barium lanthanum gold fluoride (Ba4LaAu7F32) (P1, #1) by DFT (r2SCAN) => density 5.98 g/cm³, formation energy ΔEcp relative to the most competing phases 35 meV per atom, cohesive energy per atom 3.82 eV per atom
LuTiO3 perovskite by r²SCAN+U => density 7.97 g/cm³, formation energy ΔEcp relative to the most competing phases -10 meV per atom
rhodium zirconium telluride (RhZr32Te31) (Cm, #8) by DFT (r2SCAN) => density 7.34 g/cm³, formation energy ΔEcp relative to the most competing phases 57 meV per atom, cohesive energy per atom 5.01 eV per atom, Fermi-level density of states 0.33 per eV per atom
InSn3Te4 (P4/mmm) by r²SCAN+rVV10 => density 6.52 g/cm³, formation energy ΔEcp relative to the most competing phases 20 meV per atom, cohesive energy per atom 3.19 eV per atom, Fermi-level density of states 0.19 per eV per atom
MnB (Cmcm) by DFT (r2SCAN) => density 6.54 g/cm³, formation energy ΔEcp relative to the most competing phases 11 meV per atom, cohesive energy per atom 5.17 eV per atom, Fermi-level density of states 0.31 per eV per atom; vs expt.: MnB (Pnma): density 6.2 g/cm³ (288 K)
tungsten silicide (W2Si) (I4/mcm, #140) by DFT (r2SCAN) => density 15.22 g/cm³, formation energy ΔEcp relative to the most competing phases 22 meV per atom, cohesive energy per atom 7.01 eV per atom, Fermi-level density of states 0.54 per eV per atom
zinc hafnium nitride (ZnHf3N2) (P6_3/mmc, #194) by DFT (r2SCAN) => density 12.31 g/cm³, formation energy ΔEcp relative to the most competing phases 102 meV per atom, cohesive energy per atom 6.37 eV per atom, Fermi-level density of states 0.54 per eV per atom
La6CoSn2 intermetallic (Amm2, #38) by DFT (r2SCAN) => density 6.65 g/cm³, formation energy ΔEcp relative to the most competing phases 42 meV per atom, cohesive energy per atom 4.36 eV per atom, Fermi-level density of states 0.85 per eV per atom
γ-Ca2SiO4 (Pnma) by DFT (r2SCAN) => density 2.98 g/cm³, formation energy ΔEcp relative to the most competing phases -24 meV per atom, cohesive energy per atom 6.21 eV per atom; vs expt.: density 2.969 g/cm³ (olivine, X-ray cell)
Fe4 O16 Rh3 Ru1 Zn4 (C2/m, #12) by hybrid DFT (HSE06) => density 6.30 g/cm³, formation energy ΔEcp relative to the most competing phases 4 meV per atom
SbTeSe4 (P-1) by r²SCAN+rVV10 => density 5.46 g/cm³, formation energy ΔEcp relative to the most competing phases 82 meV per atom, cohesive energy per atom 2.73 eV per atom
PrCuSn intermetallic (P6_3mc, #186) by DFT (r2SCAN) => density 7.53 g/cm³, formation energy ΔEcp relative to the most competing phases -40 meV per atom, Fermi-level density of states 0.17 per eV per atom
C3 Sb2 Zr5 (R-3m, #166) by DFT (r2SCAN) => density 7.18 g/cm³, formation energy ΔEcp relative to the most competing phases 7 meV per atom, cohesive energy per atom 6.57 eV per atom, Fermi-level density of states 0.40 per eV per atom
YNi3ZnAl intermetallic (P2/m, #10) by DFT (r2SCAN) => density 6.81 g/cm³, formation energy ΔEcp relative to the most competing phases 17 meV per atom, cohesive energy per atom 4.34 eV per atom, Fermi-level density of states 0.58 per eV per atom
scandium arsenide (Sc5As3) (Pnma, #62) by DFT (r2SCAN) => density 4.71 g/cm³, formation energy ΔEcp relative to the most competing phases -2 meV per atom, cohesive energy per atom 4.84 eV per atom, Fermi-level density of states 0.71 per eV per atom
Ge7 O32 Pt1 Zr8 (C2, #5) by DFT (r2SCAN) => density 6.36 g/cm³, formation energy ΔEcp relative to the most competing phases 38 meV per atom, cohesive energy per atom 6.21 eV per atom